{"formula": "hexagonal-diamond Ge", "sg": "P63/mmc", "case": "(0001) surface, 6.7 Å film, hydrogen-capped", "xc": "PBEsol", "surface energy γ relative to the bulk crystal and gas-phase H2 [J/m²]": 0.292}
{"formula": "Si (elemental silicon)", "case": "(001) facet, 10.9 Å film, hydrogen-capped", "xc": "LDA", "remark": "doubtful: it includes the strain energy of another functional's geometry", "surface energy γ relative to the bulk crystal and gas-phase H2 [J/m²]": 0.335}